{"formula": "elementary step CH2CHCHCH2* + * → CH2CHCHCH* + H* on Ir(100)", "xc": "rev-vdW-DF2", "C-H bond length in the transition state (breaking bond) [Å]": 1.49, "abs(ν_imag) at the TS, rigid slab [1/cm]": 776, "total net Bader charge of the adsorbed species in the TS geometry [e]": -0.21, "change in forward activation energy on including zero-point energy [eV]": -0.14}
{"formula": "amorphous SiO2 with 4.1 Si-CH3 per nm²", "case": "band of the antisymmetric Si-C stretch of CH3 bonded to Si (mixed with the rock of CH3 bonded to Si; motion of the slab's own bonds; one mode per cell), simulation cell of 1.5 nm²", "xc": "DFT (PBEsol)", "remark": "not checked against measurements; one small patch, and a learned potential made the glass; rough, from few k-points", "sum of the two in-plane components of the infrared intensity per cell [km/mol]": 380}
{"formula": "m-zirconium(IV) oxide", "case": "La–Cl complex (LaZr–ClO), charge +1, spin 1/2, on the O site with 3 Zr at a mean 2.09 Å, about C1 symmetry, nucleus: O with 3 Zr at 2.03 to 2.18 Å, 2.65 Å from the atom with the most spin", "xc": "HSE06 hybrid DFT", "remark": "this charge is never the stable one", "smallest-magnitude principal value of the ¹⁷O hyperfine tensor [MHz]": -0.41, "¹⁷O principal hyperfine coupling constant (middle by magnitude) [MHz]": -0.66, "principal component of A(¹⁷O) with the largest absolute value [MHz]": -23.3, "core-polarization contribution to the ¹⁷O isotropic hyperfine coupling constant [MHz]": 6.28}
{"formula": "H_i near the a-La2O3/a-HfO2 interface", "case": "depth of 2.6 Å in amorphous HfO2 from interface 1, 1 O neighbor(s) in charge state +1, 1 Hf and 2 La neighbor(s) in charge state -1", "xc": "r2SCAN meta-GGA", "remark": "one site in one model; a metastable level in HSE06; the H stays a proton, with its electrons on the stack's own atoms; a charge may be bound only by the small cell; its depth differs with its charge; the same calculation in HSE06 missed its lab check", "ε(0/-1) − E_VBM, a-La2O3 [eV]": 0.76}
{"formula": "the reaction AlH2F* → AlHF* + H* on Al-terminated D023-ZrAl3(110)", "xc": "harmonic transition-state theory on RPBE//rev-vdW-DF2", "decadic logarithm of the forward rate coefficient in s⁻¹ at 200 °C": 10.9, "decadic logarithm of the forward rate coefficient in s⁻¹ at 300 °C": 11.4, "decadic logarithm of the forward rate coefficient in s⁻¹ at 400 °C": 11.7, "log₁₀(k_−1/s⁻¹), reverse step, per site with θ = 1 for each reacting adsorbate, T = 300 °C": 11.9, "log10 of the reaction probability per incident gas molecule at 300 °C": 0.0}
{"formula": "reaction MoO2(acac)2* → MoO2(CH3C(O)CC(CH3)O)(acac)* + H* on Mo(110) precovered with 4.6 O per nm²", "case": "1.75 nm² cell, acac: acetylacetonate", "xc": "harmonic transition-state theory on RPBE//rev-vdW-DF2", "remark": "may be too fast, as any rise to the separated fragments isn't counted", "decadic logarithm of the forward rate coefficient in s⁻¹ at 200 °C": 7.3, "decadic logarithm of the forward rate coefficient in s⁻¹ at 300 °C": 8.3, "decadic logarithm of the forward rate coefficient in s⁻¹ at 400 °C": 9.1, "log10 of the reactive sticking coefficient at 300 °C, neglecting site blocking by the layer": 0.0}
{"formula": "TiSi2 (titanium disilicide)", "sg": "Fddd", "case": "silver atoms randomly occupying titanium lattice sites, c = 11.9/100 per lattice site, or 36% relative to Ti sites only", "xc": "DFT (PBEsol)", "minimum interatomic distance r_min for Ag-Ag pairs [Å]": 2.87, "minimum interatomic distance r_min for Ag-Ti pairs [Å]": 2.89, "minimum interatomic distance r_min for Ag-Si pairs [Å]": 2.41, "minimum interatomic distance r_min for Ti-Ti pairs [Å]": 3.11, "minimum interatomic distance r_min for Ti-Si pairs [Å]": 2.46, "minimum interatomic distance r_min for Si-Si pairs [Å]": 2.35}
{"formula": "interstitial O in amorphous In-Ga-Zn oxide (In:Ga:Zn = 1:4:1)", "case": "at a site where it rests at charge 0 as a peroxide ion, with O bonded to Ga at 1.90 Å, Zn at 2.00 Å, and O bonded to Ga at 2.00 Å, Ga at 2.18 Å, Fermi level at the conduction band minimum, against ½O2", "xc": "HSE06 (relaxed in HSE06)", "remark": "a learned potential made the glass; not checked against measurements, and a related check on crystals missed; one site in one model; a lower form exists", "formation energy in charge state -2 [eV]": -2.19}
{"formula": "NiSi (nickel monosilicide)", "sg": "Pnma", "case": "copper atoms randomly occupying nickel lattice sites, c = 6.2/100 per lattice site, or 12% relative to Ni sites only", "xc": "DFT (PBEsol)", "typical nearest-neighbour Cu–Cu separation [Å]": 3.56, "typical distance d(Cu–Ni) to the closest Ni atom [Å]": 2.61, "typical distance d(Cu–Si) to the closest Si atom [Å]": 2.32, "typical nearest-neighbour Ni–Ni separation [Å]": 2.64, "typical distance d(Ni–Si) to the closest Si atom [Å]": 2.27, "typical nearest-neighbour Si–Si separation [Å]": 2.65}
{"formula": "bare Si(100), with buckled dimers (p(2×2))", "case": "band of the Si-Cl stretch of Cl bonded to Si (one mode per cell) at the reacting site after the step MoO2Cl2 → MoO2Cl* + Cl*, 1.2 nm² cell", "xc": "DFT (PBEsol)", "remark": "the product may have lower forms", "harmonic wavenumber [1/cm]": 523}
{"formula": "reaction SiH2I2* → SiH2I* + I* on Si-terminated CoSi2(111) precovered with 2.7 Me-amd per nm²", "case": "1.49 nm² cell, Me-amd: N,N'-dimethylacetamidinate", "xc": "harmonic transition-state theory on RPBE//rev-vdW-DF2", "remark": "the layer rearranges into a lower form than its reference; an adsorbed state may be short-lived; the layer has a lower arrangement that the search missed; the barrier may be too low, as DFT didn't follow the whole path", "log₁₀(k_−1/s⁻¹), reverse step, per site with θ = 1 for each reacting adsorbate, T = 300 °C": -1.8}
{"formula": "3C-SiC:S (F-43m, 1.56% of Si sites, [S] = 7.6×10²⁰ cm⁻³)", "case": "ordered neutral dopants, r2SCAN lattice parameters of the pristine host, site symmetry -43m, spin-orbit coupling neglected", "xc": "r2SCAN meta-GGA", "remark": "the same calculation in HSE06 missed its lab check; another form is close in energy, and other methods may prefer it", "calculated E_g(doped) − E_g(undoped), taken between host-like band edges [eV]": -0.070}